Within r²SCAN, Sr2In2O5 (Ima2) (on the lattice of Ba2In2O5) is found to have a calculated direct gap E_g,dir of 1.300 eV.

Fe3Co2Ni7 (Pmmm, #47) was studied in PBE, where its electronic density of states near the Fermi level (within about 0.4 eV) equals 0.815 states/eV per atom, its spin polarization near the Fermi level equals -55.41 % and its highest spin magnetic moment among all atomic sites equals 2.799 μ_B.

SnSi11 (Cm) (-1.5% uniaxial strain along [001]) was studied in PBE, where its unit-cell edge length a equals 17.21 Å, its unit-cell parameter b equals 3.936 Å, its unit-cell edge length c equals 7.757 Å, its ρ equals 2.774 g cm⁻³, its mean nearest-neighbour distance equals 2.369 Å and its smallest first-neighbour distance of silicon equals 2.337 Å.

Within SevenNet-l3i5 (machine-learned potential), Ta2VN3 (R32, #155) is found to have a G_VRH of 126.7 GPa, a Young's modulus (Voigt–Reuss–Hill average) of 326.4 GPa, a C11 of 407.1 GPa, a C12 of 205.8 GPa, a C13 of 116.2 GPa and a C33 of 630.1 GPa.